Calculated properties

crystal	case	functional	remark	log10(k_Eyring/s⁻¹) per bond at 80 °C with 1 mol/L etchant
splitting of the silicon model compound SiH2(OH)-Si(OH)3 at the Si-Si bond by the F⁻ anion in water	associative pathway, 3 additional explicit waters, etchant concentration 1 mol/L	ωB97M-V/C-PCM//B3LYP-D4	this method missed its lab check; the change with temperature is unreliable	2.9